Calculations on near-interface V_O, SiO₂ on Si-strained Si₀.₅Ge₀.₅(001) (site in the amorphous SiO₂ film, 3.0 Å off interface 2, CN = 2 (Si)) with HISS (remark: one site in one model; shallow levels aren't counted) yield a stable charge across the gap of Si0.5Ge0.5 of 0.00 e.